DFT results

The (110) face of zirconium disilicide (Fddd) (film thickness 4.4 Å) was studied in PBE, where its avg. NN distance rNN equals 2.500 angstrom, its extent of the slab's atomic coordinates along the surface normal equals 2.930 angstrom and its minimum nearest-neighbour distance equals 2.408 angstrom.

The (100) face of monoclinic cobalt monogermanide (film thickness 17.0 Å) was studied in PBE, where its electron work function equals 4.0 eV.

Within WC, the (110) face of PtZrGe (F-43m) (film thickness 10.8 Å) is found to have a calculated band gap of 0.2 eV.

A Cd-for-Al substitution in aluminum nitride (1 of 18 replaced) was studied in r2SCAN, where its net spin magnetization integrated over the cell equals 1 μ_B and its maximum spin magnetic moment on a single atom equals 0.142 μ_B.

A neutral Si vacancy defect (next to 1 Al and 3 Cd) in AlCdBaSi₂ (P3m1) (30-atom simulation cell, with respect to the elemental phases) was studied in SevenNet-l3i5 (machine-learned potential), where its energy of formation equals -0.1 eV.

wurtzite gallium antimonide was studied in PBE, where its unit cell dimension a equals 4.377 angstrom, its length of lattice vector c equals 7.215 angstrom, its density equals 5.313 g/cm^3, its avg. NN distance rNN equals 2.686 angstrom and its minimum nearest-neighbour distance equals 2.686 angstrom. Experimentally, GaSb (zincblende, F-43m) has a density of 5610 kg/m³ (298 K).

Ag₆Ca₆As₅P (P-6) was studied in PET-OMat-S (machine-learned potential), where its ΔHf equals -0.8 eV atom⁻¹.

Within PBE, PtTiSi (F-43m) is found to have a unit cell dimension a of 5.895 angstrom.

Within PBE, a slab cut parallel to the (110) plane of MgAu (≈9 Å thick, Au → Cu substitution at the outermost Au sites) is found to have a density of states within about 0.2 eV of the Fermi energy of 0.404 states/eV per atom.

A neutral P vacancy defect in boron phosphide (I-4m2) (biaxially strained by +1.6% in the (001) plane, supercell of 32 atoms, phosphorus-rich) was studied in PET-OMat-S+D3(BJ) (machine-learned potential), where its energy of formation equals 6.1 eV.

Within PBE, Al₁₁La₃ (C2/m) is found to have a density of states within about 0.4 eV of the Fermi energy of 0.365 states/eV per atom.

A Ge-for-Sn substitution in Zr₂CSn MAX phase (P6₃/mmc) (25% Ge substitution) was studied in MS2, where its density of states within about 0.4 eV of the Fermi energy equals 0.366 states/eV per atom.

A (111) film of Pt (about 9 Å thick, with Ir for the outermost Pt) was studied in rSCAN, where its density of states within about 0.2 eV of the Fermi energy equals 1.856 states/eV per atom.

Within Stillinger-Weber (force field), Zn4SeS3 (P-43m) is found to have a highest zone-center phonon frequency of the computed cell of 452.5 cm^-1 and an energy relative to the composition-weighted average of ZnS and ZnSe in their F-43m forms of 11.78 meV/atom.

Within PBE, the (110) face of PdCo₂ (I4/mmm) (film thickness 7.5 Å) is found to have a surface energy of 1.9 J/m^2.

GaInSe₂ (P6₃mc) was studied in PBE+D3(BJ), where its cell volume per atom equals 27 A^3/atom.